When near-interfacial Ga_i defect in an a-Al2O3/a-InGa3Zn2O8 stack (2.3 Å into the amorphous InGa3Zn2O8 from interface 1, bonded to 4 O at charge +3) is calculated with HSE06 (remark: one site in one model; shallow levels aren't counted; includes a wider rearrangement of the stack), the q for E_VBM ≤ EF ≤ E_CBM in a-InGa3Zn2O8 is 3 e.